Ba2HgS3 [Pnma], (101) surface, ending in Hg over 2 S by r2SCAN+rVV10 -> surface relaxation Δz of the outer Hg atoms (relative to the slab center, outward positive) -0.44 Å
Ca3Zn3Al [Cmcm], (100) surface, ending in Ca3Zn3Al over Ca3Zn3Al by DFT-r2SCAN -> surface relaxation Δz of the outer Ca atoms (relative to the slab center, outward positive) 0.15 Å, surface relaxation Δz of the outer Zn atoms (relative to the slab center, outward positive) -0.01 Å, surface relaxation Δz of the outer Al atoms (relative to the slab center, outward positive) 0.03 Å
orthorhombic Y2Mo3O12 [Pbcn], (100) surface, ending in O over O and MoO by DFT-r2SCAN -> surface relaxation Δz of the outer O atoms (relative to the slab center, outward positive) -0.15 Å
(10-10) BaYZn3GaO7 surface [P63mc], terminated by half a plane of O over BaYZn by DFT-r2SCAN -> surface relaxation Δz of the outer O atoms (relative to the slab center, outward positive) -0.24 Å